We ran GGA-PBEsol on Zr$_{3}$TaN$_{4}$ in Pmm2 and found that its D(E) averaged from about 0.2 eV below to about 0.2 eV above E$_{F}$ is 0.344 states/eV per atom, its Hill shear modulus is 163.5 GPa, its polycrystalline Young's modulus (Hill) is 412.2 GPa, its Poisson's ratio (Voigt–Reuss–Hill average) is 0.261, its longitudinal wave velocity of the polycrystalline aggregate is 7.367 km/s and its transverse sound velocity v$_{t}$ of the polycrystalline aggregate is 4.192 km/s.
When Ti$_{4}$IrZn$_{3}$ in P4/mmm (constrained to the Sc$_{4}$IrZn$_{3}$ lattice) is calculated with rev-vdW-DF2, the D(E) averaged from about 0.2 eV below to about 0.2 eV above E$_{F}$ is 1.010 states/eV per atom.
When K$_{3}$AgTe in P6$_{3}$/m is calculated with r²SCAN (remark: doubtful), the D(E) averaged from about 0.2 eV below to about 0.2 eV above E$_{F}$ is 0.428 states/eV per atom.
We ran revTPSS on TiRh$_{2}$Zn in Fm-3m and found that its D(E) averaged from about 0.2 eV below to about 0.2 eV above E$_{F}$ is 0.144 states/eV per atom.
We ran r²SCAN on dinickel germanide in P6$_{3}$/mmc ((11-20) biaxial strain, ε = -0.5%) and found that its D(E) averaged from about 0.2 eV below to about 0.2 eV above E$_{F}$ is 0.579 states/eV per atom, its elastic strain energy is 0.421 meV atom⁻¹ and its ⟨σ$_{∥}$⟩ (tension positive) is -1.282 GPa.
When Y$_{3}$ScC$_{2}$Se$_{2}$ in P3m1 is calculated with GGA-PBEsol, the D(E) averaged from about 0.2 eV below to about 0.2 eV above E$_{F}$ is 0.079 states/eV per atom, the Hill shear modulus is 72.82 GPa, the polycrystalline Young's modulus (Hill) is 178.6 GPa, the C$_{11}$ is 196.1 GPa, the C$_{12}$ is 64.72 GPa and the C$_{13}$ is 59.22 GPa.
When VRu$_{2}$Ga in Fm-3m is calculated with LDA, the D(E) averaged from about 0.2 eV below to about 0.2 eV above E$_{F}$ is 0.219 states/eV per atom and the ⟨v$_{F}$⟩ is 4.156 10⁵ m/s.
When Ca$_{2}$Li$_{3}$Ga in Cm (constrained to the Ca$_{2}$Au$_{3}$Ga lattice) is calculated with PBEsol+D3(BJ), the D(E) averaged from about 0.2 eV below to about 0.2 eV above E$_{F}$ is 0.671 states/eV per atom.